- ScAuCs2Cl6 (space group #164): GGA-PBEsol mean atomic volume 28.4 Å^3/atom
- ordered NiSi0.25Ge0.75 (space group #6), biaxial ε∥ = -1%, (001) plane: GGA-PBE mean density of states in a window of roughly ±0.2 eV centred on EF 0.302 states/eV per atom, average in-plane stress (σxx + σyy)/2 (tensile > 0) -2.555 GPa
- WTi3Se5TeS2 (space group P3m1): DFT-LDA calculated E_gap 0.00 eV
- ZnCa3F8 (space group #65): LDA (VWN) electron effective mass m* 0.64 m₀